formula & case & theory & remark & result \\
\hline
SiCl(CH3)2* dissociation into SiClCH3* and CH3* on Ir(111) & - & optB88-vdW//rev-vdW-DF2 & the same calculation in rev-vdW-DF2 missed its lab check & Ea from the adsorbed reactant 0.62 eV \\
the reaction CH2NH2* → CH2* + NH2* on Al/Ni-terminated NiAl(110) & - & optB88-vdW//rev-vdW-DF2 & the same calculation in rev-vdW-DF2 missed its lab check & Ea from the adsorbed reactant 1.15 eV \\
the reaction Al(N(CH3)2)I* → AlI* + N(CH3)2* on Al-terminated θ-CuAl2(001) & - & RPBE//rev-vdW-DF2 & - & Ea from the adsorbed reactant 1.01 eV \\
Mo(CH2CCH2)_ads → Mo_ads + CH2CCH2_ads on molybdenum (111) & - & optB88-vdW//rev-vdW-DF2 & the same calculation in rev-vdW-DF2 missed its lab check; the saddle has no imaginary mode on a rigid slab & Ea from the adsorbed reactant 0.64 eV \\
the reaction RuO4* → RuO3* + O* on Ru(0001) precovered with 5.9 NH per nm² & 1.02 nm² cell & r2SCAN+rVV10//rev-vdW-DF2 & the same calculation in rev-vdW-DF2 missed its lab check on clean surfaces' barriers; an adsorbed state may be short-lived; the top lies below the separated reactants or products & Ea from the adsorbed reactant -0.01 eV \\
CCHCHCHCCHCH2CO* dissociation into CH2CHCCHCHCHC* and CO* on Rh(111) & - & optB88-vdW//rev-vdW-DF2 & the same calculation in rev-vdW-DF2 missed its lab check & Ea from the adsorbed reactant 0.86 eV \\
MoOCl3_ads → MoCl3_ads + O_ads on silicon-terminated tetragonal MoSi2(112) & - & optB88-vdW//rev-vdW-DF2 & the same calculation in rev-vdW-DF2 missed its lab check; the saddle has no imaginary mode on a rigid slab; it probably has a faster way to split & Ea from the adsorbed reactant 0.36 eV; transition-state level on the energy profile, with the gas-phase reactant as zero -2.72 eV \\
WO2Cl_ads → WO2_ads + Cl_ads on silicon-terminated tetragonal WSi2(112) & - & rev-vdW-DF2 & this method missed its lab check; the saddle has no imaginary mode on a rigid slab; the surface itself rearranges & Ea from the adsorbed reactant 0.35 eV \\
F-transfer step from adsorbed W(C2H5)F3 to the W(110) surface, W(C2H5)F3* → W(C2H5)F2* + F* & - & r2SCAN+rVV10//rev-vdW-DF2 & the same calculation in rev-vdW-DF2 missed its lab check & Ea from the adsorbed reactant 0.80 eV \\
reaction Ir(EtCp)(cod)* → Ir(cyclo[CCH2CH2CHCHCH2CH2CH])(EtCp)* + H* on Si-terminated IrSi(011) (axes b < a < c) & cod: 1,5-cyclooctadiene & RPBE//rev-vdW-DF2 & the barrier may be too low, as DFT didn't follow the whole path; the barrier may be far too high, as the path may not begin at the reactant's lowest pose; the reactant is unbound in this method, so this means little & Ea from the adsorbed reactant 0.09 eV \\
reaction Ni(tmeda)Cl2* → NiCl2* + tmeda* on Ni/Si-terminated NiSi(111) & tmeda: tetramethylethylenediamine & RPBE//rev-vdW-DF2 & may be bound too weakly, as this method favours another spin; the path may rise further; it probably has a faster way to split; only an estimate, as no saddle converged & Ea from the adsorbed reactant 0.39 eV; transition-state level on the energy profile, with the gas-phase reactant as zero -0.10 eV \\
the reaction AlH(acac)* → AlH* + acac* on Ni(111) & acac: acetylacetonate & RPBE//rev-vdW-DF2 & only an estimate, as no saddle converged; further bonds break past the saddle & Ea from the adsorbed reactant 3.20 eV \\
the reaction CCCC* → CCC* + C* on Ni-terminated δ-Ni2Si(100) (axes b < a < c) & - & RPBE//rev-vdW-DF2 & - & Ea from the adsorbed reactant 2.06 eV \\
TaBr3* + NH* formation from Ta(NH)Br3* on the (10-11) plane of ε-TaN with a terminating N layer & - & RPBE//rev-vdW-DF2 & the saddle has no imaginary mode on a rigid slab; the barrier may be too low, as DFT didn't follow the whole path & Ea from the adsorbed reactant 0.40 eV \\
surface reaction SiH2OCH3_ads → CH3O_ads + SiH2_ads on NbSi2(10-12), Si termination & - & rev-vdW-DF2 & this method missed its lab check; the surface itself rearranges & Ea from the adsorbed reactant 0.16 eV \\
dissociation of adsorbed SiBr3I into adsorbed SiBr2I and adsorbed Br on the Si-terminated (021) surface of C49-TiSi2 (indexed with a < c < b) & - & r2SCAN+rVV10//rev-vdW-DF2 & the same calculation in rev-vdW-DF2 missed its lab check & Ea from the adsorbed reactant 0.30 eV; transition-state level on the energy profile, with the gas-phase reactant as zero -0.18 eV \\
surface reaction RuCl(CO)_ads → RuCl_ads + CO_ads on RuAl(100), Al termination & - & r2SCAN+rVV10//rev-vdW-DF2 & the same calculation in rev-vdW-DF2 missed its lab check & Ea from the adsorbed reactant 1.68 eV \\
decomposition of adsorbed CH3 to adsorbed CH2 and adsorbed H on silicon-terminated HfSi(210) (indexed with b < c < a) & - & RPBE//rev-vdW-DF2 & - & Ea from the adsorbed reactant 0.89 eV \\
the reaction CNH2* → CNH* + H* on Al-terminated Al3Ta(110) & - & rev-vdW-DF2 & this method missed its lab check & Ea from the adsorbed reactant 1.19 eV \\
formation of CH3CC* and H* from CH3CCH* on the Mo/N-terminated β-Mo2N(001) slab & - & rev-vdW-DF2 & this method missed its lab check & Ea from the adsorbed reactant 0.41 eV; transition-state level on the energy profile, with the gas-phase reactant as zero -2.39 eV \\
reaction Ru(dmbd)(CO)2* → Ru(dmbd)(CO)* + CO* on Ru/Si-terminated CsCl-type RuSi(110) & dmbd: 2,3-dimethylbutadiene & optB88-vdW//rev-vdW-DF2 & the same calculation in rev-vdW-DF2 missed its lab check & Ea from the adsorbed reactant 0.11 eV \\
reaction Al(CH3)* → Al* + CH3* on Al-terminated Al3Ti(110) & - & rev-vdW-DF2 & this method missed its lab check & Ea from the adsorbed reactant 1.08 eV \\
H-transfer step from adsorbed CH3CH(CH3)NC(CH3)N to the Cu(111) surface, CH3CH(CH3)NC(CH3)N* → CH3C(CH3)NC(CH3)N* + H* & - & optB88-vdW//rev-vdW-DF2 & the same calculation in rev-vdW-DF2 missed its lab check & Ea from the adsorbed reactant 1.02 eV \\
Al(CH3CH(CH2)CH3)(acac)_ads → Al(CH3CH(CH2)CH3)_ads + acac_ads on an Al3Sc(111) slab with a mixed Al/Sc surface layer & acac: acetylacetonate & optB88-vdW//rev-vdW-DF2 & the same calculation in rev-vdW-DF2 missed its lab check; DFT didn't follow the whole path & Ea from the adsorbed reactant 0.53 eV \\